DFT results

[r2SCAN on r2SCAN+rVV10 geometries] α-cristobalite SiO2(101) with 4.9 single silanols per nm², surface O atom (bonded to Si, and to Al of the adsorbate; 0.3 Å below the adsorbate-free surface's top heavy atom) beside the adsorbed product of the step O-AlEt2* + H2O → O-AlEt(OH)* + C2H6 (earlier: AlEt3 monomer binds at O-H and loses Et as C2H6), coverage 0.61 per nm² (remark: the product may have lower forms): ground-state Bader charge of O = -1.62 e, final-state partial charge on O from Bader analysis, including the charge of the core hole = -0.89 e
[r2SCAN] monoclinic HfO2 (P21/c), hydrogen interstitial defect, defect charge of +1: q_Bader(O) for one atom 3.1 Å from the defect center = -1.29 e, q_Bader(O) for one atom 3.7 Å from the defect center = -1.35 e, q_Bader(O) for one atom 4.2 Å from the defect center = -1.34 e, q_Bader(O) for one atom 4.6 Å from the defect center = -1.34 e